Calculated properties

At the rev-vdW-DF2 level, atomic F adsorbed on Ru/Si-terminated CsCl-type RuSi(110) (remark: this method missed its lab check) shows a surface binding energy of the adsorbate, Eb (negative if bound) of -4.70 eV and a reaction energy of formation from gaseous HF and gaseous H₂ of -0.81 eV.
According to r2SCAN+rVV10, HF adsorbed on the hydroxylated α-Al₂O₃ (0001) surface (15.3 bridging OH nm⁻²) (coverage 0.73 per nm², intact) (remark: not checked against measurements) has an adsorption energy, negative when adsorption is favourable of -0.95 eV.
At the RPBE//rev-vdW-DF2 level, HBr adsorbed on Mo(110) with an Br precoverage of 5.3 nm⁻² (1.12 nm² cell) (remark: the same calculation in rev-vdW-DF2 missed its lab check on clean surfaces) shows a surface binding energy of the adsorbate, Eb (negative if bound) of 0.35 eV and an adsorption energy difference from the bare surface (positive if weaker) of 0.31 eV.
According to optB88-vdW//rev-vdW-DF2, Ru(chd)(CO)3 adsorbed on Ru(0001) (chd: 1,3-cyclohexadiene) (remark: the same calculation in rev-vdW-DF2 missed its lab check) has a surface binding energy of the adsorbate, Eb (negative if bound) of -3.45 eV and a formation energy ΔEf with respect to solid ruthenium and gaseous CH₄, H₂O and H₂ of 8.25 eV.
According to RPBE-D3//r2SCAN+rVV10, InMe3 adsorbed on fluorinated monoclinic HfO2(001), with 7.6 bridging F per nm² (coverage 0.95 per nm², intact) (remark: not checked against measurements; one of several forms of this termination; the surface is metastable, as it has a lower form) has an adsorption energy, negative when adsorption is favourable of -0.74 eV.
According to r2SCAN+rVV10, H₂S adsorbate on the clean (111) surface of copper (coverage 1.14 per nm², intact) (remark: this method missed its lab check) has an adsorption energy, negative when adsorption is favourable of -0.58 eV.
According to vdW-DF2, H₂S adsorbed on the Pt(111)(2×2)-O surface with O in fcc hollows at 1/4 ML (coverage 0.94 per nm², intact) (remark: not checked against measurements) has an adsorption energy, negative when adsorption is favourable of -0.71 eV.
According to r2SCAN+rVV10, SiH2(NHtBu)2 adsorbed on bare C54-TiSi2(001) (coverage 0.64 per nm², intact) (remark: not checked against measurements; the thin slab distorts; the surface is metastable, as it has a lower form; at best metastable, as a reacted form is lower in r2SCAN+rVV10) has an adsorption energy, negative when adsorption is favourable of -1.60 eV.
At the r2SCAN+rVV10 level, AlMe2Cl adsorbed on fluorinated rutile TiO2(110), with 5.2 terminal F and 5.2 bridging F per nm² (coverage 0.87 per nm², intact) (remark: not checked against measurements; the gap nearly closes, so it's sensitive to the cell and method; depends on the slab's thickness; counts from the monomer, though the vapour can be largely dimers; the surface is metastable, as it has a lower form; at best metastable, as a reacted form is lower in r2SCAN+rVV10) shows an adsorption energy, negative when adsorption is favourable of -1.16 eV.
According to r2SCAN+rVV10, PH₃ adsorbed on hydroxylated monoclinic ZrO₂(1̄11) with 4.5 × 10¹⁴ bridging OH per cm² (coverage 0.75 per nm², intact) (remark: not checked against measurements) has an adsorption energy, negative when adsorption is favourable of -0.60 eV.
According to rev-vdW-DF2, CH4 adsorbed on Ir(111) precovered with 7.8 CH per nm² (1.03 nm² cell) (remark: this method missed its lab check on clean surfaces) has a surface binding energy of the adsorbate, Eb (negative if bound) of -0.17 eV and an adsorption energy difference from the bare surface (positive if weaker) of -0.03 eV.
According to HSE06-D3//r2SCAN+rVV10, BuNH2 adsorbed on amorphous SiO2 with 4.1 F per nm² (coverage 0.69 per nm², intact) (remark: not checked against measurements; distant slab atoms move, so it may depend on the cell's size; one small patch, and a learned potential made the glass; the surface is metastable, as it has a lower form) has an adsorption energy, negative when adsorption is favourable of -0.99 eV.
At the RPBE level, PH3 adsorbed on bare Rh(111) (coverage 1.01 per nm², intact) (remark: the same calculation in r2SCAN+rVV10 missed its lab check; at best metastable, as a reacted form is lower in r2SCAN+rVV10) shows an adsorption energy, negative when adsorption is favourable of -1.17 eV.
At the r2SCAN+rVV10 level, CH3COOH on the clean W(110) surface (coverage 0.88 per nm², intact) (remark: this method missed its lab check; at best metastable, as a reacted form is lower in r2SCAN+rVV10) shows an adsorption energy, negative when adsorption is favourable of -2.12 eV.
At the HSE06-D3//r2SCAN+rVV10 level, acetone adsorbed on amorphous Si2N2O with 1.7 NH2, 3.4 OH and 3.4 NH per nm² (coverage 0.85 per nm², intact) (remark: not checked against measurements; one small patch, and a learned potential made the glass; the surface is metastable, as it has a lower form) shows an adsorption energy, negative when adsorption is favourable of -1.08 eV.
At the ωB97M-V//r2SCAN+rVV10 level, H/Si(100)-p(2×2) (bare surface, buckled dimers) (coverage 0.85 per nm²) (remark: the same calculation in r2SCAN+rVV10 missed its lab check) shows an adsorption energy, negative when adsorption is favourable of -3.24 eV and an adsorption energy using one-half the total energy of free H₂ as the zero of -0.88 eV.